Simulation summary

- TiBr4 on clean Mo(110), coverage 0.89 per nm², intact: r2SCAN+rVV10 (remark: partly dissociated, with a bond stretched by over 18%; at best metastable, as a reacted form is lower in r2SCAN+rVV10) net Bader charge on the adsorbate -1.22 e, work function change on adsorption -0.61 eV
- AlCl3 on Si(100)-(2×1) with each dimer atom capped by a single H, coverage 0.85 per nm², intact: r2SCAN+rVV10 net Bader charge on the adsorbate -0.02 e, vacuum level shift on adsorption 0.66 eV
- Si2 on Al-terminated RuAl(100): rev-vdW-DF2 net Bader charge on the adsorbate -1.96 e, work function change on adsorption (one adsorbate per 1.07 nm²) 0.82 eV, highest harmonic wavenumber of the adsorbate 269 cm-1
- GaEt3 adsorbed on fluorinated monoclinic HfO2(001), with 7.6 bridging F per nm², coverage 0.95 per nm², intact: r2SCAN+rVV10 (remark: one of several forms of this termination; the surface is metastable, as it has a lower form) net Bader charge on the adsorbate 0.08 e, vacuum level shift on adsorption -0.23 eV
- CHC(CF3)O adsorbed on Ru(0001): rev-vdW-DF2 net Bader charge on the adsorbate -0.90 e, work function change on adsorption (one adsorbate per 1.02 nm²) 0.33 eV, highest harmonic wavenumber of the adsorbate 2742 cm-1
- Ru(EtCp)2 adsorbed on hydroxylated monoclinic ZrO2(-111), with 4.5 bridging OH per nm², coverage 0.75 per nm², intact: r2SCAN+rVV10 net Bader charge on the adsorbate 0.01 e, vacuum level shift on adsorption -0.28 eV
- AlH(CH3) on Al/Ir-terminated IrAl(110): rev-vdW-DF2 (remark: a bond is so stretched that an adsorbate may be little more than its pieces) net Bader charge on the adsorbate 1.10 e, work function change on adsorption (one adsorbate per 1.02 nm²) -0.47 eV, highest harmonic wavenumber of the adsorbate 3026 cm-1
- ZnCl2 on the (111) face of fluorinated bixbyite In2O3 with 10.1 F/nm², coverage 0.56 per nm², intact: r2SCAN+rVV10 (remark: one of several forms of this termination) net Bader charge on the adsorbate 0.08 e, vacuum level shift on adsorption -0.03 eV
- CF3 on clean Rh(111), coverage 1.01 per nm², intact: r2SCAN+rVV10 net Bader charge on the adsorbate -0.36 e, work function change on adsorption 0.40 eV, magnitude of the adsorbate's Hirshfeld spin moment 0.00 μB
- AlH(CH3)2Cl/θ-CuAl2(001) (Al-terminated): rev-vdW-DF2 (remark: an adsorbate has partly split) net Bader charge on the adsorbate -1.11 e, work function change on adsorption (one adsorbate per 1.46 nm²) 0.31 eV, highest harmonic wavenumber of the adsorbate 3015 cm-1
- atomic H on the GaN(0001) surface with its top Ga atoms 75% OH-capped and 25% H2O-capped, coverage 0.95 per nm²: r2SCAN+rVV10 (remark: a self-trapped state could be lower; the gap nearly closes, so it's sensitive to the cell and method; distant slab atoms move, so it may depend on the cell's size; the slab has an unscreened polarization field; the surface is metastable, as it has a lower form) net Bader charge on the adsorbate 0.65 e, vacuum level shift on adsorption -1.49 eV, magnitude of the adsorbate's Hirshfeld spin moment 0.00 μB
- adsorbed TiHF3 on the Al-terminated γ-TiAl(110) surface: rev-vdW-DF2 net Bader charge on the adsorbate -2.04 e, work function change on adsorption (one adsorbate per 1.37 nm²) 0.22 eV, highest harmonic wavenumber of the adsorbate 1276 cm-1